{"compound": "Si0.5Ge0.5(100), with OH on each dimer's Si and H on its Ge, on alternate sides of the row, after replacing 0.8 OH per nm² by Cl", "system": "reaction OH(surface) + 1/2 Cl2(g) → Cl(surface) + 1/2 O2(g) + 1/2 H2(g), in-plane supercell area: 1.23 nm2", "method": "rev-vdW-DF2//r2SCAN+rVV10", "remark": "r2SCAN+rVV10 missed its lab check on metals; one random arrangement of the alloy", "mean reaction energy (from zero up to this coverage) [eV]": 1.27}
{"compound": "the fcc Cu(111) / Pnma Ru2Si(010) junction", "system": "listed from the bottom up, matched at 20:3 surface cells, strained by up to 1.8%, each crystal's close-packed rows turned from the last one's by 2°", "method": "LAK + Landauer transport", "remark": "the same calculation in r2SCAN missed its lab check on sharp joins of pure metals; an idealized interface", "specific resistance [fΩ m²]": 1.18, "mean electron reflection probability (incident from the lower Cu) [%]": 60.4, "mean electron reflection probability (incident from the upper Ru2Si) [%]": 43.6, "Landauer conductance per area [×10¹⁵ S/m²]": 0.4416}
{"compound": "polar orthorhombic Hf0.5Zr0.5O2 (space group Pca2_1) with 12.5% of the cations replaced by Y and 12.5% by Ta", "system": "stress-free cell, one SQS of composition Hf12Zr12Y4Ta4O64, uniform +P to -P reversal, polar ↔ spacer layers", "method": "PBEsol", "remark": "not checked against measurements; another path to the same state is lower", "switching barrier [meV per formula unit]": 73.4}
{"compound": "anatase-type TiO2 with Hf occupying 4 of the Ti sites in 8 formula units", "system": "stress-free P21 structure, one SQS configuration", "method": "PBEsol", "remark": "not checked against measurements", "lowest zone-center optical phonon (24-atom cell, no LO-TO splitting) [cm-1]": 40, "highest zone-center optical phonon (24-atom cell, no LO-TO splitting) [cm-1]": 856}
{"compound": "4H-SiC", "system": "nickel-on-silicon substitution, 2b site, CN = 4 (C), d_avg = 1.89 Å", "method": "DD-RSH-CAM", "distance from the Ni atom to its nearest neighbour, C (charge +1) [Å]": 2.00, "displacement of the Ni atom from the lattice site (charge +1) [Å]": 0.09, "distance from the Ni atom to its nearest neighbour, C (charge 0) [Å]": 1.96, "displacement of the Ni atom from the lattice site (charge 0) [Å]": 0.04, "distance from the Ni atom to its nearest neighbour, C (charge -1) [Å]": 1.97, "displacement of the Ni atom from the lattice site (charge -1) [Å]": 0.00}
{"compound": "5-layer stack of InSe in AbbA BccB AbbA BccB AbbA stacking", "system": "sites labeled bottom to top, uppercase for anions and lowercase for cations", "method": "rev-vdW-DF2", "remark": "not checked against measurements", "valence band maximum relative to the vacuum above [eV]": -5.583, "conduction band minimum relative to the vacuum above [eV]": -5.066}
{"compound": "the gas-phase ion-pair formation e⁻ + SnMeCl → SnCl⁺ + CH3⁻ + e⁻", "method": "PBE0-D3(BJ)//ωB97X-D3(BJ)", "remark": "not checked against measurements", "thermochemical threshold energy at 0 K [eV]": 9.58}
{"compound": "hydroxylated α-Al2O3(0001) (15.3 bridging OH/nm²)", "system": "Al atom (in CH4Al; bonded to H and C, and to 2 O of the surface) of reacted AlMe (turned into CH4Al (with H from the slab, on O)), surface coverage 0.73 nm⁻²", "method": "r2SCAN+rVV10", "remark": "other products may be lower", "bond length Al-H [Å]": 1.63, "bond length Al-C [Å]": 1.97, "shortest bond length Al-O (to the surface) [Å]": 1.75, "longest bond length Al-O (to the surface) [Å]": 1.90, "height above the adsorbate-free surface's top heavy atom [Å]": 1.4}
{"compound": "F_i in a-In-Zn-O (In:Zn = 1:2)", "system": "at a site where it rests at charge -1 as a fluoride ion, with F bonded to Zn at 2.19 Å, In at 2.29 Å, Zn at 2.37 Å, In at 2.50 Å, In at 2.56 Å, Fermi level at the conduction band minimum, against ½F2", "method": "HSE06 (relaxed in HSE06)", "remark": "a learned potential made the glass; not checked against measurements; one site in one model", "formation energy (charge -1) [eV]": -2.89}
{"compound": "rutile (TiO2)", "system": "sodium interstitial", "method": "r2SCAN", "Bader charge of the Na atom (defect charge +1) [e]": 0.83}
{"compound": "N_O in amorphous In-Zn oxide (In:Zn = 2:1)", "system": "mean over 4 sites with 4 In around the replaced O", "method": "HSE06", "remark": "a learned potential made the glass; not checked against measurements, and a related check on crystals missed; a single hole may be bound too weakly", "effective correlation energy U [eV]": -0.52}
{"compound": "gaseous Co(allyl)⁺", "system": "doublet, cation of: (allyl)cobalt", "method": "ωB97X-D3(BJ)", "zero-point energy [eV]": 1.904}
{"compound": "GaN in the P63mc structure containing 6.1×10²⁰ magnesium impurities per cubic centimeter on 1.39% of the gallium lattice positions", "system": "periodic dopants in charge state q = 0, undoped lattice parameters from r2SCAN, w/o SOC", "method": "LAK on r2SCAN geometries", "remark": "the same calculation in HSE06 missed its lab check", "computed change in the band gap (undoped host with as many holes in jellium) [eV]": 0.014, "rise of the absorption edge (undoped host with as many holes in jellium) [eV]": 0.184, "optical effective mass (undoped host with as many holes in jellium) [m_e]": 1.49, "unscreened plasma energy (undoped host with as many holes in jellium) [eV]": 0.750}
{"compound": "pristine W(110)", "system": "reaction Zr(NMe2)4 → Zr(NMe2)3* + NMe2* (Zr(NMe2)4 = tetrakis(dimethylamido)zirconium) at a full inhibitor layer of bis(dimethylamino)dimethylsilane (bound by SiMe2(NMe2)2 → SiC4H12N* + C2H6N*; 1.3 per nm²), 1.48 nm² periodic slab model", "method": "optB88-vdW//r2SCAN+rVV10", "remark": "not checked against measurements; a product has no bond to the surface, and might desorb; includes a rearrangement of the surface; the inhibitors move aside, over an unknown barrier", "reaction energy (from the separated reactants to the adsorbed products) [eV]": -0.93}
{"compound": "a free-standing (111) film of 5 cation layers cut from polar orthorhombic (Pca21) ZrO2", "system": "polar axis c, at -3% biaxial strain, with 1 × (OH⁻ added on the positive face and H⁺ added on the negative face) per 43 Å² cell", "method": "LDA on r2SCAN+rVV10 geometries", "remark": "not checked against measurements", "surface energy (mean of both faces, relative to the equally strained crystal and free H2O at 0 K) [J/m²]": 0.9, "energy relative to the bulk monoclinic (P21/c) phase without strain and free H2O at 0 K [meV per cation]": 315.0, "energy of the equally strained crystal that it was cut from relative to the bulk monoclinic (P21/c) phase without strain [meV per cation]": 67.5}
{"compound": "AlN(10-10), with one F on each top Al and one H on each top N", "system": "etch step *Al + *NH + HCl(g) + H2O(g) → *Al-Cl + *NH-H + H2O(g) (HCl splitting its H-Cl bond over Al and NH, with H2O as the proton's relay), 0.93 nm² cell", "method": "rev-vdW-DF2//r2SCAN+rVV10", "remark": "not checked against measurements; a better way to the gas may need less", "overall barrier (largest rise from any state to a later one, desorption included) [eV]": 2.62}
{"compound": "isolated neutral Sc–Sn atom pair", "system": "head-on impact, CM-frame energies, lowest electronic state obtained", "method": "scalar-relativistic PBE0", "remark": "not checked against measurements", "distance of closest approach (at 1000 eV) [Å]": 0.605, "distance of closest approach (at 3000 eV) [Å]": 0.4153}
{"compound": "PF2* dissociation to PF* + F* on the RhAl(110) surface exposing both Al and Rh", "method": "optB88-vdW//rev-vdW-DF2", "remark": "the same calculation in rev-vdW-DF2 missed its lab check; the saddle has no imaginary mode on a rigid slab", "activation barrier from the adsorbed reactant [eV]": 0.26}
{"compound": "diamond-cubic Ge", "space_group": "Fd-3m", "system": "Sn on Ge's site, neutral, 1e20 defects/cm³, 300 K, relaxation-time approximation", "method": "r2SCAN + T-matrix and Boltzmann transport", "remark": "this method missed its lab check", "phonon frequency (below which 50% of the heat is carried) [THz]": 1.3, "phonon mean free path (below which 50% of the heat is carried) [nm]": 540}
{"compound": "bare W(110) surface relative to amorphous SiO2 with 4.1 OH nm⁻²", "system": "initial uptake of dicarbonyl(cyclopentadienyl)cobalt with no inhibitor, at 10 Pa precursor", "method": "transition-state theory on optB88-vdW//r2SCAN+rVV10 (no better than guessing on published processes)", "remark": "r2SCAN+rVV10 missed its lab check on sticking probabilities; first steps on ideal surfaces, not a film's selectivity; one patch of a glass that a learned potential made; the slab has a lower form; this approach missed its lab check on selectivity; uptake on SiO2 may be too low; uptake on W(110) may be too high", "log10 of the uptake rate on W(110) over that on SiO2 (150 °C)": 14.1, "log10 of the uptake rate on W(110) over that on SiO2 (250 °C)": 12.3, "log10 of the uptake rate on W(110) over that on SiO2 (350 °C)": 11.0}
{"compound": "an isolated pair of neutral Fe and Sr atoms", "system": "lowest electronic state found, relative to the separate atoms", "method": "scalar-relativistic ωB97M-V", "remark": "not checked against measurements", "interaction energy (1.2 Å apart) [eV]": 40.84, "interaction energy (1.3 Å apart) [eV]": 25.81, "interaction energy (1.4 Å apart) [eV]": 16.51, "interaction energy (1.5 Å apart) [eV]": 10.71, "interaction energy (1.6 Å apart) [eV]": 6.969, "interaction energy (1.8 Å apart) [eV]": 3.458}
{"compound": "cubic SrTiO3", "space_group": "#221", "system": "aluminum-on-strontium substitution", "method": "r2SCAN with HSE06 band edges + a hydrogenic model with r2SCAN's band mass", "remark": "the host's gap is unsure; this method missed its lab check", "transition level above valence band (+1/0) [eV]": 3.33, "transition level below conduction band (+1/0) [eV]": 0.00}
{"compound": "half-monolayer (2×1) phase of O in triply coordinated sites on Mo(110)", "system": "F atom (bonded to 2 Mo of the surface; one of 2 alike) of reacted SF6 (split into F3S (on O) and 3 × F (on Mo)), surface coverage 0.89 nm⁻²", "method": "r2SCAN+rVV10", "remark": "other products may be lower", "shortest bond length F-Mo (to the surface) [Å]": 2.06, "longest bond length F-Mo (to the surface) [Å]": 2.15, "height above the adsorbate-free surface's top heavy atom [Å]": 0.5}
{"compound": "amorphous In-Ga-Zn-O (In:Ga:Zn = 5:1:3)", "system": "O atom (bonded to 2 In and 2 Zn; 3.29 Å from the defect) at an O vacancy (charge 0; the missing O was bonded to 1 Ga and 2 Zn; nearest metals Ga at 1.6 Å, Zn at 1.7 Å, Zn at 1.8 Å, In at 3.0 Å and Ga at 3.4 Å)", "method": "r2SCAN", "remark": "such values missed their lab check; a learned potential made the glass", "quadrupole coupling C_Q of ¹⁷O [MHz]": -1.60, "field-gradient asymmetry η": 0.63}
{"compound": "HfO2:Te (Pca2₁, Te on 12.5% of cation sites)", "system": "fully relaxed (zero stress), one Hf28Te4O64 SQS realization, single ferroelectric domain, Voigt axes 1 ∥ long lattice vector and 3 ∥ P counted from fluorite", "method": "HSE06", "remark": "not checked against measurements", "elastic constant C11 [GPa]": 344, "elastic constant C22 [GPa]": 357, "elastic constant C33 [GPa]": 367, "elastic constant C23 [GPa]": 118, "elastic constant C13 [GPa]": 103, "elastic constant C12 [GPa]": 143}
{"compound": "RhSi", "space_group": "#62", "method": "RPBE + defect scattering theory", "remark": "not checked against measurements; this defect holds the excess only below a site fraction of about 2e-10 at 400 °C; only the initial slope, as a whole at.% may add far less", "residual resistivity per at.% of excess Si (dilute limit, with Rh vacancy as the compensating defect) [μΩ cm]": 186}
{"compound": "amorphous SiO2 surface bearing 4.1 OH groups per nm²", "system": "reaction MoOF4 → MoOF3* + F* at a full inhibitor layer of (dimethylamino)trimethylsilane (bound by SiMe3(NMe2) + H* → SiC3H9* + C2H7N; 2.8 per nm²), 1.45 nm² periodic slab model", "method": "rev-vdW-DF2//r2SCAN+rVV10", "remark": "not checked against measurements; an unconfirmed saddle; one patch of a glass that a learned potential made; the slab has a lower form", "transition-state energy (relative to the separated reactants) [eV]": 0.84, "activation barrier (from the adsorbed state) [eV]": 1.23, "shift of the transition-state energy by the inhibitor (inhibited less uninhibited surface, each at its best site) [eV]": 0.89}
{"compound": "gas-phase oxidative addition WCp2 + SiH2Cl2 → WH(SiHCl2)Cp2", "method": "ωB97M-V//ωB97X-D3(BJ)", "Eckart tunneling factor at the highest transition state (100 °C, triplet path)": 1, "Eckart tunneling factor at the highest transition state (200 °C, triplet path)": 1, "Eckart tunneling factor at the highest transition state (300 °C, triplet path)": 1, "Eckart tunneling factor at the highest transition state (400 °C, triplet path)": 1}
{"compound": "aqueous half-reaction [CrO2Cl2(OH)]⁻ + H2O + 3 H⁺ + 3 e⁻ ⇌ [CrCl2(OH)2(H2O)2]⁻", "method": "r2SCAN-D4/SMD//B3LYP-D4 with no outer waters", "remark": "the same calculation in ωB97M-V/SMD missed its lab check; the method's mean absolute error on like measurements is 0.26 V", "standard reduction potential vs SHE [V]": 0.91}
{"compound": "the reaction (Cp)* → cyclo[CCHCHCHCH]* + H* on Si-terminated TiSi(210) (axes b < c < a)", "method": "optB88-vdW//rev-vdW-DF2", "remark": "not checked against measurements", "reaction energy (each species adsorbed separately) [eV]": 0.05}
{"compound": "gaseous IrCl4⁺", "system": "singlet, cation of: iridium tetrachloride", "method": "r2SCAN-D4//ωB97X-D3(BJ)", "electronic energy of the triplet relative to the singlet [eV]": 0.41}
{"compound": "zinc blende Al0.67Sc0.33N with In on 4.17% of the cation sites", "system": "stress-free, one quasi-random Al30Sc16In2N48 cell", "method": "LDA", "remark": "not checked against measurements", "energy relative to the wurtzite phase [meV per formula unit]": 98.3}